First-principles data

the reaction CH3CH2CH2* → CH3CH2CH* + H* on Al/Sc-terminated Al3Sc(111) by rev-vdW-DF2 (remark: this method missed its lab check) -> forward barrier Ea,fwd, referenced to the adsorbed reactant 0.92 eV
gaseous GeH(CF3)⁺, doublet, cation of: hydrido(trifluoromethyl)germanium by ωB97X-D3(BJ) -> Ge-H internuclear distance 1.555 angstrom, Ge-C internuclear distance 2.092 angstrom, C–Ge–H angle 113 deg
neutral Mo atom interacting with a neutral Ag atom in vacuum, collision: head-on, energy: CM frame, electronic state: lowest found by scalar-relativistic ωB97M-V (remark: not checked against measurements) -> distance of closest approach r0 at E = 1000 eV 0.692 angstrom, distance of closest approach r0 at E = 3000 eV 0.4912 angstrom
Nb4N3 in I4/mmm, No. 139, migration of the niobium vacancy, native-atom diffusion, not impurity diffusion by r²SCAN (remark: not checked against measurements; activation energies built on it missed their lab check) -> Em in the (001) plane 3.21 eV, upper bound on the migration barrier for three-dimensional diffusion 4.25 eV
bare Ru(0001) surface, reaction C6H13S* → C6H12 + SH* at a full inhibitor layer of hexanethiol (bound by HexSH → C6H13S* + ½ H2; 5.7 per nm²), 1.57 nm² surface unit cell by rev-vdW-DF2//r²SCAN+rVV10 (remark: r2SCAN+rVV10 missed its lab check on layers' densities and losses; other bonds change too) -> ΔE_rxn to the separated products 1.79 eV, by-product desorption energy 0.46 eV
low-density a-InGaZnO4 (ρ = 5.24 g/cm³), Ga atom (bonded to 4 O; 3.50 Å from the defect) at an O vacancy holding two H (charge +2; as one H on metal and a hydroxyl; the missing O was bonded to 1 In, 1 Ga and 1 Zn; nearest metals Ga at 1.6 Å, Zn at 2.0 Å, Zn at 3.0 Å, In at 3.0 Å and In at 3.6 Å) by HSE06 on r²SCAN geometries (remark: such values missed their lab check; a learned potential made the glass) -> gallium-71 quadrupolar coupling C_Q 9.4 MHz
amorphous SiO2 with 4.1 OH per nm², band of the C-H stretch of CH3 bonded to N (the higher in wavenumber of 2 such; 3 modes per cell) at the reacting site after the step O-H* + SiMe2(NMe2)2 → O-SiMe(NMe2)2* + CH4, 1.5 nm² cell by rev-vdW-DF2 (remark: one small patch, and a learned potential made the glass; the product may have lower forms) -> mean bond distance of the stretching bonds 1.104 angstrom
octafluorocyclobutane adsorbed on hydroxylated α-Al2O3(0001), with 15.3 bridging OH per nm², associative (non-dissociative) adsorption at 0.73 nm⁻² by HSE06-D3//r²SCAN+rVV10 (remark: not checked against measurements) -> Ead (negative values indicate attraction to the surface) -0.36 eV